DFT results

* Cd₃SeTe₂ (#21): HSE (remark: doubtful: it includes the strain energy of another functional's geometry) energy of formation -0.5 eV per atom
* Ti2Al3Ru3 (R-3m): AM05 (remark: doubtful: it includes the strain energy of another functional's geometry) energy of formation -0.4 eV per atom
* FeRh2Pt3 (P3m1): GGA-PBEsol energy of formation 0.0 eV per atom
* GaNBr (C2/m): MVS mean electron mass 0.56 electron masses
* VTaSiC₃ (#156), -1% axial strain in the [11̄00] direction: r²SCAN volume 12 Å³ per atom
* NbW₂S₂Se₄ (#156): r2SCAN+rVV10 calculated band gap 0.0 eV
* Ni2AgCuIn2 (P-6m2): r²SCAN volume 15 Å³ per atom
* TiNi5 (Cmmm): PET-OMat-S (machine-learned potential) lowest optical phonon at the zone centre (negative if imaginary) 173.0 cm⁻¹
* GdCoGe₃ (#107): HISS net moment 1.4 μB per atom
* Ti₆C (#162): HSE volume 16 Å³ per atom
* Ni₅Ge (#67), AFM stacking of FM (110) layers: r²SCAN net moment 0.0 μB per atom
* AgCuAl (#74): r²SCAN energy of formation -0.1 eV per atom